Task: estimate the r2SCAN+rVV10 result for Ag₂Se (silver selenide) in Cmcm.
Answer: calculated band gap 0.36 eV
Measurements on Ag2Se (P212121) find a band gap of 0.08 eV (293 K).

Task: estimate the DFT-r2SCAN result for C1 Ir1 V3 in Pm3̄m.
Answer: calculated band gap 0.00 eV

Q: What does r2SCAN+U give for F3 Li1 Mn3 O2 in C2?
A: The calculated band gap is 1.57 eV.

Q: What does DFT-PBE give for Cr1 P1 Pd1 in Pnma?
A: The calculated band gap is 0.00 eV.

Q: What does DFT-HSE06 give for TlHgBr3 in Cmcm?
A: The calculated band gap is 2.52 eV.

Task: estimate the DFT-HSE06 result for K2NiCl6 in Fm-3m.
Answer: calculated band gap 1.52 eV

Task: estimate the DFT-r2SCAN result for K2Pt3S4 in Fddd.
Answer: calculated band gap 1.74 eV

Task: estimate the r2SCAN+U result for Co3 O6 Sr1 in C2/m.
Answer: calculated band gap 1.65 eV

Q: What does DFT-PBE give for Hg1 Pb1 Sr1 in P6₃mc?
A: The calculated band gap is 0.00 eV.

Q: What does DFT-HSE06 give for LaBiO2Te in P3m1?
A: The calculated band gap is 2.07 eV.

Task: estimate the r2SCAN+U result for Cs5K2Fe2F11 in Cm.
Answer: calculated band gap 3.17 eV

Q: What does DFT-HSE06 give for CsKSnI6 in Cm?
A: The calculated band gap is 1.15 eV.

Task: estimate the GW (G₀W₀@r2SCAN) result for K1 Sb1 Sr1 in P6₃/mmc (start: r²SCAN).
Answer: calculated band gap 1.53 eV

Q: What does DFT-HSE06 give for F1 O2 Tl2 in C2/m?
A: The calculated band gap is 1.65 eV.

Task: estimate the DFT-PBE result for Cu1 F4 Mn1 in C2/m.
Answer: calculated band gap 0.00 eV

Task: estimate the r2SCANh result for Cs2 S3 Sn1 in C2/m.
Answer: calculated band gap 3.52 eV